First-principles data

compound; space group; method; remark; ΔE_mix vs. R3 Ba3Y4O9 and R3 Ba3La4O9 [meV/atom]
rhombohedral barium lanthanum yttrium oxide Ba3La3YO9; R3; mBEEF; doubtful: it includes the strain energy of another functional's geometry; 17.08